Calculated properties

* MgAg4Al2 (R-3m), In substituting for Mg, 1 in 4: DFT (PBEsol) D(E) averaged from about 0.4 eV below to about 0.4 eV above EF 0.298 states/eV per atom
* TaNb5Ga2N2 (Amm2): r2SCAN meta-GGA D(E) averaged from about 0.4 eV below to about 0.4 eV above EF 0.433 states/eV per atom, modulus of rigidity (Hill average) 101.6 GPa, Young's modulus (Voigt–Reuss–Hill average) 264.7 GPa, formation energy referenced to the Cmcm phases of Ta3GaN and Nb3GaN -3.355 meV atom⁻¹, Hill-averaged Poisson ratio 0.302, longitudinal wave speed cL in a polycrystal 6.201 km s⁻¹
* BiSb4Sn5 (Fmmm): r²SCAN+SOC D(E) averaged from about 0.4 eV below to about 0.4 eV above EF 0.492 states/eV per atom
* Ag9GaZn2 (P4/mmm), neutral Zn monovacancy, 24-atom simulation cell: DFT (PBEsol) D(E) averaged from about 0.4 eV below to about 0.4 eV above EF 0.297 states/eV per atom
* Ba2Pd6GeAs (R-3m), neutral B interstitial, 30-atom cell: HSE06 hybrid DFT D(E) averaged from about 0.4 eV below to about 0.4 eV above EF 0.292 states/eV per atom
* cubic Laves phase Pt2Pu, neutral Pt monovacancy, 24-atom simulation cell: r2SCAN meta-GGA D(E) averaged from about 0.4 eV below to about 0.4 eV above EF 1.224 states/eV per atom, degree of spin polarisation around EF 62.64 %, cell spin magnetic moment 41.76 Bohr magnetons, maximum atom-resolved spin moment 5.210 Bohr magnetons
* La2MgNi3Sb4 (P-4m2): r²SCAN+rVV10 D(E) averaged from about 0.4 eV below to about 0.4 eV above EF 0.346 states/eV per atom
* AuNiSb (F-43m), neutral Sb monovacancy, 24-atom simulation cell: r2SCAN meta-GGA D(E) averaged from about 0.4 eV below to about 0.4 eV above EF 0.594 states/eV per atom
* Hf2W2C3Si (P63/mmc), Nb substituting for W, 8.33% Nb: LAK D(E) averaged from about 0.4 eV below to about 0.4 eV above EF 0.329 states/eV per atom
* Al3Ga4Sr2Zn (P-4m2), neutral Ga monovacancy (site 1 of 3), 30-atom simulation cell: r2SCAN meta-GGA D(E) averaged from about 0.4 eV below to about 0.4 eV above EF 0.273 states/eV per atom
* Ca2IrRuSn4 (Pm): r2SCAN meta-GGA D(E) averaged from about 0.4 eV below to about 0.4 eV above EF 0.442 states/eV per atom
* La6O12Zr (R-3), neutral La self-interstitial, 38-atom simulation cell: HSE06 hybrid DFT D(E) averaged from about 0.4 eV below to about 0.4 eV above EF 0.626 states/eV per atom
* Ag7Au5 (Pmm2), neutral Ag monovacancy (site 2 of 5), 36-atom simulation cell: DFT-LDA D(E) averaged from about 0.4 eV below to about 0.4 eV above EF 0.277 states/eV per atom
* FeIr3 (Pm-3m), substitutional Co impurity at the Fe site, substituted fraction x = 1/8: r2SCAN meta-GGA D(E) averaged from about 0.4 eV below to about 0.4 eV above EF 0.880 states/eV per atom, degree of spin polarisation around EF 15.47 %, cell spin magnetic moment 30.16 Bohr magnetons, maximum atom-resolved spin moment 3.289 Bohr magnetons
* Au2Pd7Ta3 (I4/mmm), substitutional Nb impurity at the Ta site (next to 12 Pd), substituted fraction x = 1/6: r2SCAN meta-GGA D(E) averaged from about 0.4 eV below to about 0.4 eV above EF 0.480 states/eV per atom
* infinite-layer SrCuO2 (P4/mmm), Mg substituting for Sr, 1 in 8: r2SCAN meta-GGA D(E) averaged from about 0.4 eV below to about 0.4 eV above EF 0.194 states/eV per atom
* MgPd9Zr2 (P4/mmm), neutral Mg-on-Pd antisite defect (site 2 of 4), 24-atom simulation cell: DFT (PBEsol) D(E) averaged from about 0.4 eV below to about 0.4 eV above EF 0.304 states/eV per atom
* AlLa3N (R-3m): DFT (PBEsol) D(E) averaged from about 0.4 eV below to about 0.4 eV above EF 0.591 states/eV per atom
* orthorhombic LaFeO3 (Pnma), Hf substituting for La, 1 in 8: DFT (PBEsol) D(E) averaged from about 0.4 eV below to about 0.4 eV above EF 0.542 states/eV per atom, degree of spin polarisation around EF -66.88 %, cell spin magnetic moment 24.71 Bohr magnetons, maximum atom-resolved spin moment 2.981 Bohr magnetons
* Sc3O (P63/mcm), neutral Sc vacancy, 24-atom cell: DFT (PBEsol) D(E) averaged from about 0.4 eV below to about 0.4 eV above EF 1.111 states/eV per atom
* As10Au3Ba6Cu9Zn2 (P1), middle pair: SG4 D(E) averaged from about 0.4 eV below to about 0.4 eV above EF 0.293 states/eV per atom
* Hf2Te6Ti (P-31m): DFT-LDA D(E) averaged from about 0.4 eV below to about 0.4 eV above EF 0.464 states/eV per atom
* Ir3La2PtSn4 (P-4m2), neutral Sn monovacancy (site 3 of 3), 30-atom simulation cell: HSE06 hybrid DFT D(E) averaged from about 0.4 eV below to about 0.4 eV above EF 0.510 states/eV per atom
* IMo3S3 (R-3), substitutional Te impurity at the I site, substituted fraction x = 1/4: DFT-LDA D(E) averaged from about 0.4 eV below to about 0.4 eV above EF 0.600 states/eV per atom
* Ca2GaPd3 (R-3m), substitutional Ta impurity at the Ca site, Ta doping level: 25%: DFT (PBEsol) D(E) averaged from about 0.4 eV below to about 0.4 eV above EF 0.659 states/eV per atom
* Ag5Pd7 (Pmm2): r2SCAN meta-GGA D(E) averaged from about 0.4 eV below to about 0.4 eV above EF 0.757 states/eV per atom
* Mn4N3Zn (P63/mmc), substitutional Al impurity at the Zn site, Al doping level: 25%: DFT (PBEsol) D(E) averaged from about 0.4 eV below to about 0.4 eV above EF 0.633 states/eV per atom, degree of spin polarisation around EF -21.60 %, cell spin magnetic moment 32.53 Bohr magnetons, maximum atom-resolved spin moment 2.262 Bohr magnetons
* GdH3 (P-3c1): WC D(E) averaged from about 0.4 eV below to about 0.4 eV above EF 0.026 states/eV per atom, maximum atom-resolved spin moment 6.961 Bohr magnetons
* AuPdSn4 (P4/mmm): OFR2 D(E) averaged from about 0.4 eV below to about 0.4 eV above EF 0.418 states/eV per atom
* S5Se3TaW3 (P3m1), neutral W monovacancy (site 1 of 3), 36-atom simulation cell: SOGGA D(E) averaged from about 0.4 eV below to about 0.4 eV above EF 0.357 states/eV per atom
* NiSnY (P31m), substitutional As impurity at the Sn site, substituted fraction x = 1/9: DFT (PBEsol) D(E) averaged from about 0.4 eV below to about 0.4 eV above EF 0.421 states/eV per atom
* Ga3PtZr2 (P63/mmc), neutral interstitial B atom, 36-atom simulation cell: HSE06 hybrid DFT D(E) averaged from about 0.4 eV below to about 0.4 eV above EF 0.479 states/eV per atom